orthorhombic CoMnNiPt [Imma]
functional: revPBE
remark: doubtful: it includes the strain energy of another functional's geometry
energy of mixing from Co2PtNi and Mn2PtNi in the Cmmm structure: 6.682 meV/atom